Computed values

With r2SCAN+rVV10, we obtain for BiIn4Te2 (I41/amd) a degree of elongation of the equilibrium particle shape of 1, a flatness of the equilibrium crystal habit of 1.05, an average surface energy of the equilibrium crystal shape of 0.358 J/m2, a formation energy E_f of 5 nm NPs of -0.050 eV per atom and a sphericity of the equilibrium crystal shape of 0.98.

With r2SCAN, we obtain for WTaB2 (Amm2) a degree of elongation of the equilibrium particle shape of 1.03, a flatness of the equilibrium crystal habit of 1.01, an area fraction of the dominant facet family in the Wulff shape of 58.7 %, an average surface energy of the equilibrium crystal shape of 2.91 J/m2, a formation energy E_f of 5 nm NPs of -0.388 eV per atom and a sphericity of the equilibrium crystal shape of 0.92.

With r2SCAN+rVV10, we obtain for double perovskite TaAlSr2O6 (remark: with most of the surface rearranged) a degree of elongation of the equilibrium particle shape of 1, a flatness of the equilibrium crystal habit of 1, an average surface energy of the equilibrium crystal shape of 1.70 J/m2, a formation energy E_f of 5 nm NPs of -3.287 eV per atom and a sphericity of the equilibrium crystal shape of 0.961.

With r2SCAN+D4, we obtain for laitakarite (Bi4Se3) (R-3m) a degree of elongation of the equilibrium particle shape of 1, a flatness of the equilibrium crystal habit of 2.42, an area fraction of the dominant facet family in the Wulff shape of 46 %, an average surface energy of the equilibrium crystal shape of 0.31 J/m2, a formation energy E_f of 5 nm NPs of -0.219 eV per atom and a sphericity of the equilibrium crystal shape of 0.82.

Calculations on Au3Ag8 (C2/m) with r2SCAN+rVV10 yield a degree of elongation of the equilibrium particle shape of 1, a flatness of the equilibrium crystal habit of 1, an average surface energy of the equilibrium crystal shape of 1.258 J/m2, a formation energy E_f of 5 nm NPs of 0.113 eV per atom and a sphericity of the equilibrium crystal shape of 0.93.

Calculations on MgSc3O (Pm-3m) with r2SCAN+rVV10 yield a degree of elongation of the equilibrium particle shape of 1, a flatness of the equilibrium crystal habit of 1, an area fraction of the dominant facet family in the Wulff shape of 40 %, an average surface energy of the equilibrium crystal shape of 1.489 J/m2, a formation energy E_f of 5 nm NPs of -1.142 eV per atom and a sphericity of the equilibrium crystal shape of 0.96.

With r2SCAN, we obtain for SnTi2 (P63/mmc) a degree of elongation of the equilibrium particle shape of 1.06, a flatness of the equilibrium crystal habit of 1, an area fraction of the dominant facet family in the Wulff shape of 52 %, an average surface energy of the equilibrium crystal shape of 1.552 J/m2, a formation energy E_f of 5 nm NPs of -0.143 eV per atom and a sphericity of the equilibrium crystal shape of 0.94.

With r2SCAN, we obtain for PbCuSm (P63mc) a degree of elongation of the equilibrium particle shape of 1, a flatness of the equilibrium crystal habit of 1.177, an average surface energy of the equilibrium crystal shape of 1.12 J/m2, a formation energy E_f of 5 nm NPs of -0.324 eV per atom and a sphericity of the equilibrium crystal shape of 0.95.

With r2SCAN, we obtain for Ga2Co5Tc (I4/mmm) a degree of elongation of the equilibrium particle shape of 1.032, a flatness of the equilibrium crystal habit of 1, an area fraction of the dominant facet family in the Wulff shape of 40 %, an average surface energy of the equilibrium crystal shape of 1.98 J/m2, a formation energy E_f of 5 nm NPs of 0.170 eV per atom and a sphericity of the equilibrium crystal shape of 0.93.

With r2SCAN, we obtain for PbFCl-type LaSF a degree of elongation of the equilibrium particle shape of 1, a flatness of the equilibrium crystal habit of 1.192, an area fraction of the dominant facet family in the Wulff shape of 41 %, an average surface energy of the equilibrium crystal shape of 0.72 J/m2, a formation energy E_f of 5 nm NPs of -3.348 eV per atom and a sphericity of the equilibrium crystal shape of 0.93.

With r2SCAN+rVV10, we obtain for FeB-type HfB (Pnma) a degree of elongation of the equilibrium particle shape of 1.06, a flatness of the equilibrium crystal habit of 1.06, an area fraction of the dominant facet family in the Wulff shape of 19 %, an average surface energy of the equilibrium crystal shape of 3.01 J/m2, a formation energy E_f of 5 nm NPs of -0.507 eV per atom and a sphericity of the equilibrium crystal shape of 0.95.

With r2SCAN+rVV10, we obtain for VZrP (Pnma) a degree of elongation of the equilibrium particle shape of 1.04, a flatness of the equilibrium crystal habit of 1, an area fraction of the dominant facet family in the Wulff shape of 25 %, an average surface energy of the equilibrium crystal shape of 2.495 J/m2, a formation energy E_f of 5 nm NPs of -0.947 eV per atom and a sphericity of the equilibrium crystal shape of 0.96.

With r2SCAN, we obtain for Ti3GeO (Cmcm) a degree of elongation of the equilibrium particle shape of 1.34, a flatness of the equilibrium crystal habit of 1.08, an area fraction of the dominant facet family in the Wulff shape of 57 %, an average surface energy of the equilibrium crystal shape of 1.66 J/m2, a formation energy E_f of 5 nm NPs of -1.357 eV per atom and a sphericity of the equilibrium crystal shape of 0.89.

With r2SCAN, we obtain for MgTa3Os4 (I4/mmm) a degree of elongation of the equilibrium particle shape of 1, a flatness of the equilibrium crystal habit of 1, an average surface energy of the equilibrium crystal shape of 2.78 J/m2, a formation energy E_f of 5 nm NPs of -0.060 eV per atom and a sphericity of the equilibrium crystal shape of 0.94.

With r2SCAN, we obtain for Co3FeGe (Cmcm) a degree of elongation of the equilibrium particle shape of 1.002, a flatness of the equilibrium crystal habit of 1, an average surface energy of the equilibrium crystal shape of 2.06 J/m2, a formation energy E_f of 5 nm NPs of 0.061 eV per atom and a sphericity of the equilibrium crystal shape of 0.93.

Calculations on TiMgN2 (R-3m) with r2SCAN yield a degree of elongation of the equilibrium particle shape of 1.01, a flatness of the equilibrium crystal habit of 1, an area fraction of the dominant facet family in the Wulff shape of 100 %, an average surface energy of the equilibrium crystal shape of 1.21 J/m2, a formation energy E_f of 5 nm NPs of -1.455 eV per atom and a sphericity of the equilibrium crystal shape of 0.81.

Calculations on K3LaP2O8 (P21/m) with r2SCAN yield a degree of elongation of the equilibrium particle shape of 1.08, a flatness of the equilibrium crystal habit of 1.61, an area fraction of the dominant facet family in the Wulff shape of 40 %, an average surface energy of the equilibrium crystal shape of 0.52 J/m2, a formation energy E_f of 5 nm NPs of -2.758 eV per atom and a sphericity of the equilibrium crystal shape of 0.835.

With r2SCAN, we obtain for alpha-Ta2C (P-3m1) a degree of elongation of the equilibrium particle shape of 1.01, a flatness of the equilibrium crystal habit of 1, an area fraction of the dominant facet family in the Wulff shape of 75 %, an average surface energy of the equilibrium crystal shape of 2.85 J/m2, a formation energy E_f of 5 nm NPs of -0.363 eV per atom and a sphericity of the equilibrium crystal shape of 0.88.

With r2SCAN, we obtain for Ni3CoSi4 (Pm) a degree of elongation of the equilibrium particle shape of 1.08, a flatness of the equilibrium crystal habit of 1.12, an area fraction of the dominant facet family in the Wulff shape of 24.7 %, an average surface energy of the equilibrium crystal shape of 2.02 J/m2, a formation energy E_f of 5 nm NPs of -0.280 eV per atom and a sphericity of the equilibrium crystal shape of 0.94.

With r2SCAN, we obtain for NbHf3O (Pm-3m) a degree of elongation of the equilibrium particle shape of 1, a flatness of the equilibrium crystal habit of 1, an area fraction of the dominant facet family in the Wulff shape of 34 %, an average surface energy of the equilibrium crystal shape of 1.997 J/m2, a formation energy E_f of 5 nm NPs of -0.813 eV per atom and a sphericity of the equilibrium crystal shape of 0.96.

Calculations on Sc3MgRu2 (P4/mmm) with r2SCAN yield a degree of elongation of the equilibrium particle shape of 1, a flatness of the equilibrium crystal habit of 1.8, an area fraction of the dominant facet family in the Wulff shape of 45 %, an average surface energy of the equilibrium crystal shape of 1.293 J/m2, a formation energy E_f of 5 nm NPs of -0.278 eV per atom and a sphericity of the equilibrium crystal shape of 0.86.

Calculations on ScBiO4 (P2/c) with r2SCAN+rVV10 yield a degree of elongation of the equilibrium particle shape of 1.02, a flatness of the equilibrium crystal habit of 1.1, an area fraction of the dominant facet family in the Wulff shape of 27 %, an average surface energy of the equilibrium crystal shape of 1.29 J/m2, a formation energy E_f of 5 nm NPs of -2.077 eV per atom and a sphericity of the equilibrium crystal shape of 0.938.

Calculations on Hf3ScN4 (Pm-3m) with r2SCAN yield a degree of elongation of the equilibrium particle shape of 1, a flatness of the equilibrium crystal habit of 1, an area fraction of the dominant facet family in the Wulff shape of 100 %, an average surface energy of the equilibrium crystal shape of 1.623 J/m2, a formation energy E_f of 5 nm NPs of -1.833 eV per atom and a sphericity of the equilibrium crystal shape of 0.81.

With r2SCAN+rVV10, we obtain for TiEuO3 (Pm-3m) a degree of elongation of the equilibrium particle shape of 1, a flatness of the equilibrium crystal habit of 1, an average surface energy of the equilibrium crystal shape of 1.531 J/m2, a formation energy E_f of 5 nm NPs of -3.392 eV per atom and a sphericity of the equilibrium crystal shape of 0.97.

With r2SCAN+rVV10, we obtain for Sc5Se8 (C2/m) (remark: with most of the surface rearranged) a degree of elongation of the equilibrium particle shape of 1.03, a flatness of the equilibrium crystal habit of 1.077, an area fraction of the dominant facet family in the Wulff shape of 20 %, an average surface energy of the equilibrium crystal shape of 0.59 J/m2, a formation energy E_f of 5 nm NPs of -1.709 eV per atom and a sphericity of the equilibrium crystal shape of 0.95.

Calculations on Sc6AsS5 (C2/m) with r2SCAN yield a degree of elongation of the equilibrium particle shape of 1, a flatness of the equilibrium crystal habit of 1.001, an average surface energy of the equilibrium crystal shape of 0.65 J/m2, a formation energy E_f of 5 nm NPs of -1.920 eV per atom and a sphericity of the equilibrium crystal shape of 0.81.

With r2SCAN+rVV10, we obtain for Ga5Zn3Ca2 (Ibam) a degree of elongation of the equilibrium particle shape of 1.14, a flatness of the equilibrium crystal habit of 1.01, an average surface energy of the equilibrium crystal shape of 1.125 J/m2, a formation energy E_f of 5 nm NPs of -0.254 eV per atom and a sphericity of the equilibrium crystal shape of 0.95.

With r2SCAN+rVV10, we obtain for SnZnSb2 (I-42d) a degree of elongation of the equilibrium particle shape of 1.01, a flatness of the equilibrium crystal habit of 1, an area fraction of the dominant facet family in the Wulff shape of 42 %, an average surface energy of the equilibrium crystal shape of 0.68 J/m2, a formation energy E_f of 5 nm NPs of 0.079 eV per atom and a sphericity of the equilibrium crystal shape of 0.97.

Calculations on Cu3AsSe4 (I-42m) with r2SCAN+rVV10 yield a degree of elongation of the equilibrium particle shape of 1, a flatness of the equilibrium crystal habit of 1.04, an average surface energy of the equilibrium crystal shape of 0.45 J/m2, a formation energy E_f of 5 nm NPs of -0.104 eV per atom, a sphericity of the equilibrium crystal shape of 0.93 and an area fraction of {001} facets in the Wulff shape of 0.6 %.

Calculations on TaHf3C4 (R-3m) with r2SCAN yield a degree of elongation of the equilibrium particle shape of 1, a flatness of the equilibrium crystal habit of 1, an area fraction of the dominant facet family in the Wulff shape of 100 %, an average surface energy of the equilibrium crystal shape of 1.761 J/m2, a formation energy E_f of 5 nm NPs of -0.813 eV per atom and a sphericity of the equilibrium crystal shape of 0.81.

With r2SCAN+rVV10, we obtain for Ga5CoTi (P4/mmm) a degree of elongation of the equilibrium particle shape of 1, a flatness of the equilibrium crystal habit of 1.06, an average surface energy of the equilibrium crystal shape of 1.32 J/m2, a formation energy E_f of 5 nm NPs of -0.181 eV per atom and a sphericity of the equilibrium crystal shape of 0.93.

With r2SCAN+rVV10, we obtain for Hg5Te4S (I-4) a degree of elongation of the equilibrium particle shape of 1.091, a flatness of the equilibrium crystal habit of 1, an average surface energy of the equilibrium crystal shape of 0.27 J/m2, a formation energy E_f of 5 nm NPs of -0.088 eV per atom and a sphericity of the equilibrium crystal shape of 0.92.